Calculated properties

| crystal | symmetry | system | functional | remark | result |
|---|---|---|---|---|---|
| hexagonal La₂O₃(0001) hydroxylated to 10.0 OH/nm² | - | reaction O-H* + AlMe3 → O-AlMe2* + CH4 (first ligand exchange), 1.20 nm² cell | transition-state theory on RPBE//r2SCAN+rVV10 | r2SCAN+rVV10 missed its lab check on barriers | log₁₀ of the first-order rate constant for reaction from the adsorbed state, in s⁻¹, at 100 °C 1.8; log₁₀ of the first-order rate constant for reaction from the adsorbed state, in s⁻¹, at 200 °C 4.1; log₁₀ of the first-order rate constant for reaction from the adsorbed state, in s⁻¹, at 300 °C 5.5; log₁₀ of the first-order rate constant for reaction from the adsorbed state, in s⁻¹, at 400 °C 6.5 |
| (110)-oriented rutile SnO₂ whose fluorinated surface holds 4.7 terminal and 4.7 bridging F ligands per square nanometre | - | etch step *SnF + *O + HF(g) + H2O(g) → *SnF-F + *O-H + H2O(g), where F is shared with Sn and Sn (HF splitting its H-F bond over SnF and O, with H2O as the proton's relay), 1.29 nm² cell | RPBE//r2SCAN+rVV10 | not checked against measurements; other bonds change too; sensitive to the slab's thickness | reaction energy from the separated reactants to the separated products, at the best site found 1.91 eV |
| silylated SiO₂ (α-cristobalite, (101) face) with 2.4 –OSi(CH₃)₃ and 2.4 residual OH per nm² | - | Ni atom (in C10H10Ni; bonded to 8 C) of reacted NiCp2 (turned into C11H13Ni (with CH3 from the slab, on Si)), coverage 0.61 per nm² | PBEsol ΔSCF on r2SCAN+rVV10 geometries | not checked against measurements; one of several forms of this termination; other products may be lower; less sure for a transition metal in a compound | Ni 2p3/2 BE shift from Ni with 4 bonded C neighbors in Ni(CO)₄ vapor -3.37 eV |
| orthorhombic strontium bismuth tantalate | #36 | Cr substitutional on Bi (Cr_Bi), with the pure elements as reservoirs | rev-vdW-DF2 with HSE06 band edges | not checked against measurements | defect formation energy E^f for a mid-gap Fermi level -1.11 eV; lowest-formation-energy charge state at midgap 3 e |